Co2SiP (P21/c)
functional: r2SCAN
mean Bader basin volume (Co): 10.6 Å³
mean Bader basin volume (Si): 11.2 Å³
mean Bader basin volume (P): 12.8 Å³

MgNb$_{2}$Ru$_{5}$B$_{2}$ (P4/mbm)
functional: r2SCAN
plasma frequency: 3.71 eV
rms Fermi velocity: 3.56 ×10⁵ m/s
resistivity times mean free path: 14.1 ×10⁻¹⁶ Ω m²
lowest plasma frequency: 2.64 eV
highest plasma frequency: 5.24 eV
resistivity times mean free path along best axis: 7.63 ×10⁻¹⁶ Ω m²